With HSE06 on r2SCAN geometries, we obtain for an O atom (neighbours Ga at 1.79 Å (which has 4 O), Ga at 1.82 Å (3 O), Zn at 1.96 Å (4 O); 2.84 Å from the defect) at an O vacancy (charge +1; the missing O was bonded to 1 Ga and 2 Zn; nearest metals Ga at 1.9 Å, Zn at 2.3 Å, Zn at 2.3 Å, Zn at 3.1 Å and In at 3.7 Å) in amorphous InGaZnO4 of low density (5.24 g/cm³) (remark: a learned potential made the glass; this form is never the stable one in HSE06) a s-orbital spin population in the atom's PAW sphere of 0.008 electrons and a l = 1 projected spin population in the atom's PAW augmentation sphere of 0.047 electrons.